Computed values

Q: What does PET-MAD-S 1.6+D3(BJ) (machine-learned potential) give for Hg3Cd3SeTe5 [Cm]?
A: The volume is 33.7 Å³ per atom.

Q: What does PET-MAD-S 1.6 (machine-learned potential) give for Bi2Ni2TiMg [R3m] (+1% biaxial strain parallel to (0001))?
A: The volume is 19.2 Å³ per atom.